Relaxed structures from a DFT study of the aqueous cleavage of the Ge-O bond of Ge(OH)3-OH by H2O2 (keeping its O-O bond); 3 further explicit waters

They can include metastable forms and fragments. Learned potentials proposed many of the starting structures.

The reactants' complex (1 Ge, 12 H and 9 O atoms, singlet), relaxed in B3LYP-D4 in a continuum of water:
22
pbc="F F F"
O -0.426 -1.613 1.747
Ge 0.297 0.022 1.707
O -0.935 0.944 0.825
O 0.609 0.599 3.357
O 1.881 0.086 0.937
O -1.945 -0.139 -1.46
O -0.794 -0.713 -2.109
O -0.478 -2.923 -0.68
O 0.243 3 -0.432
O 1.412 0.827 -1.639
H -0.025 -2.18 2.427
H -0.561 1.784 0.433
H -0.169 0.506 3.933
H -0.484 -2.527 0.224
H -1.569 0.241 -0.621
H -0.68 -1.589 -1.63
H 2.057 0.747 -2.358
H -1.252 -3.507 -0.708
H -0.346 3.491 -1.025
H 0.725 2.363 -1.01
H 0.638 0.264 -1.892
H 1.802 0.317 -0.026

An intermediate (1 Ge, 12 H and 9 O atoms, singlet), relaxed in B3LYP-D4 in a continuum of water:
22
pbc="F F F"
O -1.339 -0.487 0.792
Ge 0.081 -1.416 0.142
O 0.046 -3.113 -0.488
O 1.674 -0.528 0.12
O -0.375 -0.792 -1.581
O 0.44 -2.196 1.887
O 0.17 -1.266 2.966
O -0.398 1.667 -1.897
O 1.888 2.025 -0.745
O -2.145 1.961 -0.019
H -1.276 -0.503 1.765
H 0.206 -3.752 0.225
H 2.188 -0.744 0.914
H 0.11 -1.263 -2.276
H -0.379 0.598 -1.828
H 1.004 -0.769 3.051
H -1.122 1.919 -1.225
H 0.489 1.943 -1.476
H 1.875 1.112 -0.354
H 1.863 2.632 0.011
H -1.931 1.051 0.322
H -3.071 1.922 -0.306

An intermediate (1 Ge, 12 H and 9 O atoms, singlet), relaxed in B3LYP-D4 in a continuum of water:
22
pbc="F F F"
O 1.412 0.609 2.578
Ge 0.736 -0.121 1.082
O -1.024 -0.035 2.124
O -0.02 0.968 -0.137
O 0.324 -1.864 0.947
O 2.465 -0.224 0.321
O 2.43 -0.935 -0.945
O -3.042 -1.059 0.852
O -2.117 -0.131 -1.515
O 1.748 1.379 -2.262
H 2.368 0.751 2.487
H -1.84 -0.418 1.65
H 0.619 1.212 -0.846
H 0.983 -2.303 0.386
H -1.261 0.86 2.417
H 2.271 -0.198 -1.583
H -3.892 -0.642 1.065
H -2.826 -0.769 -0.074
H -1.762 -0.839 -2.075
H -1.327 0.265 -1.069
H 2.403 2.095 -2.256
H 1.351 1.4 -3.147

An intermediate (1 Ge, 12 H and 9 O atoms, singlet), relaxed in B3LYP-D4 in a continuum of water:
22
pbc="F F F"
O -1.031 -0.094 -2.554
Ge -0.398 -0.571 -0.942
O 0.276 0.763 0.062
O -0.803 -2.11 -0.11
O -2.256 -0.029 -0.289
O 1.827 -0.463 -2.589
O 1.235 -1.305 -1.565
O -2.613 -0.263 2.267
O -0.04 0.409 2.756
O 2.935 1.185 -0.693
H -0.291 -0.115 -3.185
H 1.231 0.905 -0.133
H -0.095 -2.762 -0.236
H -2.497 0.883 -0.517
H 2.353 0.173 -2.045
H 0.062 1.267 3.195
H -2.42 -0.138 0.712
H -1.695 -0.049 2.583
H 0.131 0.586 1.796
H 3.652 0.814 -0.153
H 3.204 2.098 -0.883
H -2.769 -1.185 2.523
